Simulation summary

## cadmium tin phosphide (space group R3m, no. 160), (11-20) surface, 4.2 Å thick film
PBEsol results
EA: 4.20 eV
experimental value: CdSnP2 (chalcopyrite, I-42d): electron affinity 4.41 eV

## molybdenum sulfide selenide, sheet
PBE results
remark: doubtful
EA: 4.16 eV

## P-gold(I) bromide, sheet, layer count 3
revTPSS results
EA: 3.53 eV

## Cd2HgSeTe2 (space group P3m1, no. 156), (11-20) surface, 9.0 Å thick film
HSEsol results
EA: 4.04 eV

## indium gallium selenide (InGaSe2), Cd substitutional on In in a sheet, substituted fraction x = 1/9
HSE06 results
remark: doubtful
EA: 5.71 eV

## germanium selenide, S substitutional on Se in a sheet, substituted fraction x = 1/18
PBE results
EA: 3.38 eV

## rock-salt magnesium oxide, (110) surface, 14.9 Å thick film
PBEsol results
EA: 2.50 eV
experimental value: MgO (Fm-3m): electron affinity 1 eV

## chalcopyrite copper aluminum ditelluride, (110) surface, 8.5 Å thick film
PBEsol results
EA: 4.20 eV

## Zn2SSe (space group R3m, no. 160), (11-20) surface, 7.9 Å thick film
r2SCAN results
EA: 3.58 eV

## lithium bismuth antimonide (Li9Bi2Sb) (space group Immm, no. 71), (001) surface, 14.0 Å thick film
HSE06@PBE results
EA: 2.83 eV

## Hg2SSe (space group P3m1, no. 156), (11-20) surface, 4.3 Å thick film
PBEsol results
EA: 4.08 eV

## YLuSe2F2 (space group R-3m), (11-20) surface, 4.0 Å film
PBE results
EA: 3.63 eV